First-principles data

CsSb (#14) / HSE06 / calculated minimum direct energy gap 1.19 eV [lab value: CsSb (P212121): band gap 0.8 eV]
Li<sub>2</sub>Mn<sub>2</sub>GaTe<sub>5</sub> (#1) / r2SCAN / volume 31 Å³ per atom
TmWO<sub>3</sub>(PO<sub>4</sub>) (#4) / r2SCAN+rVV10 (remark: 4f levels left out) / calculated minimum direct energy gap 3.07 eV
FeRhO3 (P63/mmc) / r2SCANh / formation energy -1.4 eV per atom